First-principles data

ωB97X-V predicts that the product complex of the gas-phase ligand exchange MoCl5 + BH3 → MoHCl4 + BH2Cl (doublet) has a B-Cl bond distance (bond that forms during the reaction) of 1.78 Å and a B-Cl MBO (bond formed on reaction) of 1.23.
ωB97X-D3(BJ) predicts that gaseous BCl3(NMe3) (name: trichloro(trimethylamine)boron) has a central atom–ligand distance d(B–Cl) of 1.836 Å, a d(B–N) of 1.650 Å, an angle between two B–Cl bonds of 111 degrees and an angle Cl-B-N of 108 degrees.
ωB97X-D3(BJ) predicts that the gas-phase conversion of BCl<sub>3</sub> to BCl<sub>2</sub>OCH(CH<sub>3</sub>)<sub>2</sub> via protonolysis by CH<sub>3</sub>CH(CH<sub>3</sub>)OH with release of HCl has a distance between the B and Cl atoms of the reacting bond in the first reactant of 1.74 Å, a MBO(B–Cl) for the reacting bond in the first reactant of 1.33, a q(B) (Hirshfeld, reactant 1) of 0.16 e, a length of the hydrogen–oxygen bond that reacts in the second reactant of 0.96 Å and a Mayer bond order (MBO) of the reactive H–O bond in the second reactant of 0.98.
PBE0-D3(BJ) predicts that gaseous [BCl2(OiPr)]2 has a r(B-Cl) between the central atom and the ligand of 1.808 Å, a r(B-O) between the central atom and the ligand of 1.513 Å, an IAO charge on the central B of 0.33 e, a q(B) of the central atom from Bader analysis of 2.20 e and an internuclear distance between the central atoms of 2.187 Å.